When Al(Co) in Co1 Pb3 Zr5 (No. 193) (1 out of 4) is calculated with HSE, the ΔE_sub is -1.04 eV.
When the (010) surface of RbO₂ (rubidium superoxide) (No. 15) (film thickness 4.5 Å) is calculated with r²SCAN, the work function φ is 3.54 eV.
We ran GGA-PBEsol on Sc4IrNi2 (R-3m) and found that its calculated energy band gap is 0.00 eV.
We ran r²SCAN+rVV10 on Ba2 Cu1 Ge2 O7 (No. 113) and found that its maximum local spin moment is 0.695 Bohr magnetons.
We ran WC on the (001) surface of ordered PbS₀.₂Se₀.₈ (No. 87) (film thickness 12.1 Å) and found that its electron affinity is 3.38 eV.
We ran vdW-DF3-opt2 on the (112̄0) surface of Al1 In2 N4 Sc1 (No. 160) (film thickness 7.9 Å) (remark: doubtful: it includes the strain energy of another functional's geometry) and found that its γ_surf is 2.09 J/m².
When Pb2 Sr1 Te3 (No. 71) is calculated with mTASK (remark: doubtful), the directionally averaged hole effective mass (harmonic mean) is 0.250 m₀.
When neutral Hᵢ in Cu1 Ga4 Rh3 Sr2 (No. 115) (30-site supercell, all Δμ = 0 relative to the elemental phases) is calculated with SevenNet-0 (machine-learned potential), the defect formation energy is -0.23 eV.